DFT results

| crystal | functional | remark | C-Si bond length of the adsorbed species [Å] | Si-I bond length of the adsorbed species [Å] | C-H bond length of the adsorbed species [Å] |
|---|---|---|---|---|---|
| adsorbed cyclo[C(CH3)(SiI)CHCHCHCH] on ScSi(010) with Sc/Si termination (lattice axes ordered c < a < b) | rev-vdW-DF2 | some starts fell apart, so it may be short-lived | 1.98 | 2.75 | 1.17 |